Simulation summary

compound; symmetry; system; method; remark; result
Li2HgGeTe2S2; C2; -; PBEsol; -; calculated minimum direct energy gap 1.135 eV
Fe4Ir2GaSn; P-4m2; -; PBEsol; -; minimum optical phonon frequency ω_min at the Γ point (imaginary modes negative) 70.84 cm-1
BaZnO2; P3121; (10-10) biaxial strain, ε = -1.6%; HSE06; -; calculated energy band gap 4.03 eV
Mg4CdHgZn2Se8; Pm; -; r2SCAN; -; average volume per atom 26.1 Å3/atom
SrSbO3; C2/m; -; LDA; -; average volume per atom 14.2 Å3/atom
La4SnPbO10; P2/m; uniaxial strain ∥ [010]: +4.5%, transverse dimensions constant; PBEsol; -; "directional harmonic mean hole mass ⟨1/m_h*⟩⁻¹ 1.835 m₀; energy difference ΔE with respect to the unstrained lattice 24.11 meV/atom; stress along the uniaxial loading direction (positive for tension) 12.01 GPa"
AgAuSiSSe2; P21; -; r2SCAN+D3(BJ); doubtful: it includes the strain energy of another functional's geometry; enthalpy of formation -0.29 eV/atom
Cd8S5Se2Te; P3m1; -; HSE06; -; calculated minimum direct energy gap 0.608 eV
Pd3In; Pm-3m; +1.6% uniaxial strain parallel to [111]; PBEsol+DMFT; -; "max. long-lived d moment (PM state) 0.031 Bohr magnetons; instantaneous d-shell moment (maximum over sites) 0.672 Bohr magnetons; quasiparticle mass enhancement factor m*/m_b 1.055"
KAu2P; I-42d; +1.5% biaxial strain in the (001) plane; TPSS; doubtful; electron effective mass 0.17 m₀
GaAl6NAs6; Cm; +1.2% uniaxial strain parallel to [100]; r2SCAN; -; "cell parameter a 16.92 Å; unit-cell edge length b 3.876 Å; c-axis length 9.498 Å; density 3.994 g/cm3; mean NN distance 2.302 Å; shortest N nearest-neighbour distance 1.926 Å"
Ga5N3As2; C2; -; HSE06; -; calculated minimum direct energy gap 1.493 eV